Crystal & System & Theory & Remark & Result \\
\hline
otherwise H-covered Si(001)-2×1 & reaction GeH3* + H* → GeH2* + H2(g) (elimination from an adsorbed fragment; the group's H leaves with the other site's H) at neighbouring atoms of two dimers in one row (Ge-GeH3 and Ge-H), 2.36 nm² cell & r2SCAN+rVV10 & - & d(H–H) at the TS (bond formed) 0.77 Å; transition-state interatomic distance of the Ge–H bond broken in the reaction, smaller of two values 2.50 Å; R(Ge-H) in the transition-state geometry, longer of the two bonds broken 2.53 Å; lower bound on the imaginary frequency of the transition state 211 cm^-1 \\
methyl-functionalized amorphous SiO$_{2}$ (model of SiOCH) with 2.8 Si-CH$_{3}$/nm² and 1.4 OH/nm² & reaction O-H* + HBpin → O-B(pin)* + H2 (HBpin = pinacolborane), simulation cell cross-section 1.45 nm² & r2SCAN+rVV10 & one patch of a glass that a learned potential made; the slab may have a lower form & H-H separation at the saddle point (bond formed in the reaction) 1.07 Å; B–O separation at the saddle point for the bond that forms 1.62 Å; d$_{TS}$(O–H) of the bond cleaved in the reaction 1.19 Å; d$_{TS}$(B–H) of the bond cleaved in the reaction 1.36 Å; lower bound on the imaginary frequency of the transition state 1322 cm^-1; zero-point energy correction to the transition-state energy relative to the separated reactants -0.10 eV \\
otherwise clean Si(001) surface in its 2×1 reconstruction under +3.0% in-plane strain & reaction H* + H* → H2(g) (recombinative desorption) at the two atoms of one dimer (Si-H and Si-H), periodic surface cell, 2.51 nm² & r2SCAN+rVV10 & - & d(H–H) at the TS (bond formed) 0.96 Å; transition-state interatomic distance of the Si–H bond broken in the reaction, smaller of two values 1.68 Å; R(Si-H) in the transition-state geometry, longer of the two bonds broken 2.07 Å; lower bound on the imaginary frequency of the transition state 782 cm^-1 \\